{"compound": "amorphous InGaZnO₄ (a-InGaZnO₄)", "system": "Ga atom (bonded to 4 O; 3.93 Å from the defect) at interstitial H (charge -1; as H on metal; nearest metals Ga at 1.7 Å, Zn at 1.7 Å, Ga at 3.0 Å, In at 3.3 Å and Ga at 3.4 Å)", "method": "DFT (r2SCAN)", "remark": "such values missed their lab check; a learned potential made the glass; the structure isn't a minimum in HSE06; usually not the lowest form at this charge", "C_Q(⁷¹Ga) [MHz]": 14.5, "η (EFG)": 0.43}
{"compound": "low quartz (silica)", "system": "substitutional B on the Si site next to substitutional Ga on the Si site, charge -1, spin 1/2, about C1 symmetry, nucleus: O with 1 B at 1.44 Å and 1 Si at 1.60 Å, 2.3 Å from the atom with the most spin", "method": "DD-PBE0 on HSE06 geometries", "isotropic hyperfine parameter a for ¹⁷O [MHz]": -18.9, "¹⁷O axial hyperfine parameter b with A∥ = a + 2b [MHz]": -8.70, "electric quadrupole interaction constant eQV_zz/h of O-17 [MHz]": -6.17, "net unpaired spin inside the atomic Voronoi polyhedron [electrons]": 0.044}
{"compound": "clean (110) surface of molybdenum", "system": "C atom (bonded to 2 H, O and C; one of 4 alike) of intact adsorbed Si(OEt)4, adsorbed at a surface density of 0.89 × 10¹⁴ per cm²", "method": "RPBE ΔSCF on r²SCAN+rVV10 geometries", "remark": "not checked against measurements; partly dissociated, with a bond stretched by over 18%", "core-level C 1s binding-energy shift (relative to C bonded to 2 H, O and C in gaseous Si(OEt)4, after adding the adsorbate-free surface's work function) [eV]": -1.08}
{"compound": "hydroxylated monoclinic HfO₂(1̄11) surface (2.3 terminal OH/nm², 2.3 bridging OH/nm²)", "system": "N atom (in C4H13HfN2; bonded to 2 C and Hf) of the adsorbed product of the step O-Hf(NMe2)3* → O-HfH(NMe2)2* + MeN=CH2 (earlier: Hf(NMe2)4 binds at O-H and loses NMe2 as HNMe2), adsorbed at a surface density of 0.76 × 10¹⁴ per cm²", "method": "r²SCAN ΔSCF on r²SCAN+rVV10 geometries", "remark": "its lab check passed, but had no case like this; the product may have lower forms", "N 1s core-level binding energy (CLBE, from the surface's pre-adsorption vacuum level, aligned to one measured peak) [eV]": 402.68}
{"compound": "α-Al₂O₃ with a hydroxylated (11̄02) facet carrying terminal OH at 4.1 nm⁻² and bridged OH at 4.1 nm⁻²", "system": "surface O atom (bonded to H and Al; accepting an H bond from O; level with the surface's top heavy atom; one of 5 alike)", "method": "r²SCAN on r²SCAN+rVV10 geometries", "ground-state Bader charge of O [e]": -1.42, "final-state partial charge on O from Bader analysis, including the charge of the core hole [e]": -0.82}
{"compound": "W_4 supported on CH₃-passivated Si(111), every top-layer Si atom capped by a single CH₃", "system": "most favorable adsorption geometry found, cluster unreacted with the surface", "method": "HSE06+D3(BJ)//r²SCAN+rVV10", "remark": "the same calculation in r2SCAN+rVV10 missed its lab check; rests on an intact structure that is metastable against reacting with the surface", "energy released per atom when isolated adatoms aggregate into the cluster (positive if exothermic) [eV]": 2.98, "average binding energy per atom of the supported cluster, free-atom reference (positive = bound) [eV]": 3.36, "energy required to break up into separate 2- and 2-atom clusters on the surface [eV]": 5.11}
{"compound": "Langmuir–Hinshelwood step cyclo[C(CH₂CH₂)CH(O)CHCHCHCH](a) + O(a) → cyclo[C(CHCH₂)CH(O)CHCHCHCH](a) + OH(a) over Ru(101̄5)", "method": "rev-vdW-DF2", "remark": "this method missed its lab check; a lower path, on which other bonds change too, may exist", "energy barrier measured from the isolated adsorbed reactants [eV]": 1.68}
{"compound": "wurtzite-structure GaN containing 12.5 at.% magnesium and 12.5 at.% zirconium relative to total cations", "system": "single-domain, fully relaxed Ga₃₆Mg₆Zr₆N₄₈ supercell, one special quasi-random structure", "method": "DFT (LDA)", "remark": "not checked against measurements", "piezoelectric stress constant e33 [C/m2]": 1.85, "piezoelectric stress constant e31 [C/m2]": -0.61, "piezoelectric stress constant e15 [C/m2]": -0.30, "effective piezoelectric stress coefficient e31,f of a clamped film [C/m2]": -1.43}